First-principles data

Crystal & Case & Theory & Remark & Result \\
\hline
gaseous LaBr & - & PBE0-D3(BJ) & a ground state's spin is unsure & La-Br bond length (central atom to ligand) 2.670 Å; q$_{IAO}$ of the central La 0.29 e; Bader partial charge on the La centre 0.68 e \\
H interstitial at the Σ9 [1$\bar{1}$0](114) symmetrical tilt boundary in bcc Mo & H boundary coverage Γ = 1/(0.21 nm²), extension normal to the boundary at 0 K with the in-plane lattice clamped, bicrystal with 36 sites, least width 4.5 Å and 14 Å between adjacent boundaries & PBEsol & not checked against measurements; too small to tell from the scatter between runs & gain in theoretical tensile strength over the clean boundary (negative if weakened) 2.0 % \\
gaseous Al(C5Me5) & name: (pentamethylcyclopentadienyl)aluminium & binary-encounter-Bethe (BEB) theory on Hartree-Fock orbitals with an ωB97M-V threshold & not checked against measurements & total ionization cross section at an incident electron energy of 50 eV 26.0 Å²; total ionization cross section at an incident electron energy of 70 eV 27.0 Å²; total ionization cross section at an incident electron energy of 100 eV 25.9 Å²; total ionization cross section at an incident electron energy of 200 eV 20.1 Å²; total ionization cross section at an incident electron energy of 500 eV 11.6 Å²; total ionization cross section at an incident electron energy of 1000 eV 7.01 Å² \\
a 4-layer stack of WSe2 in AbA CaC AbA BaB stacking & sites lettered from the bottom, anions in capitals & rev-vdW-DF2 with spin-orbit coupling & not checked against measurements & projected weight of the lowest-energy conduction band state on layer 1 from the bottom 17 %; projected weight of the lowest-energy conduction band state on layer 2 from the bottom 47 %; projected weight of the lowest-energy conduction band state on layer 3 from the bottom 30 %; projected weight of the lowest-energy conduction band state on layer 4 from the bottom 6 % \\
amorphous oxide of In and Ga in the atomic ratio 1:5 & O atom (of a hydroxyl; neighbours Ga at 1.94 Å (which has 5 O), Ga at 2.16 Å (5 O); H at 0.978 Å; 0.98 Å from the defect) at interstitial H (charge -1; as a hydroxyl; nearest metals Ga at 2.6 Å, Ga at 2.6 Å, Ga at 2.7 Å, Ga at 2.8 Å and Ga at 2.8 Å) & r2SCAN ΔSCF & a learned potential made the glass; metals trap two of the electrons, and in HSE06 such forms are almost never as stable as charge +1; includes a lasting rearrangement of the glass; without the cell's charged background, about 0.2 eV higher per unit of positive charge & O 1s chemical shift in binding energy, referenced to the average of all O sites in the defect-free film 0.28 eV \\
clean Si(001)-(2×1) with one subsurface Ga atom just below the reaction site & reaction SiH2Cl2(g) → SiHCl2* + H* (dissociative adsorption) at the two atoms of one dimer (bare Si and bare Si), 2.36 nm² supercell & r2SCAN+rVV10 & this method missed its lab check on barriers & E$_a$ (relative to the adsorbed state) 0.17 eV; TS energy vs. separated reactants -0.20 eV; reverse barrier height E$_b$,rev 2.25 eV; overall kinetic barrier (largest cumulative energy climb between any state and a later one) 0.17 eV \\
electron-attachment-induced dissociation of gaseous BeO into O⁻ and a neutral beryllium atom & - & r2SCAN-D4//ωB97X-D3(BJ) & not checked against measurements & thermochemical threshold E$_{th}$(0 K) 3.23 eV \\
interstitial O at the Σ5 (310)[001] symmetric tilt grain boundary in L12 Al$_3$Sc & solute concentration at the boundary of 1 atom/1.06 nm² & r2SCAN & not checked against measurements & ΔW$_{sep}$ per solute atom (Rice-Wang), as-cleaved solute site, negative for embrittlement -0.58 eV; solute-induced change in work of separation, without solute migration to a more stable surface site -0.09 J/m²; interstitial-solute surface segregation energy, bulk Al$_3$Sc reference, as-cleaved solute position (negative for favorable segregation) -1.50 eV \\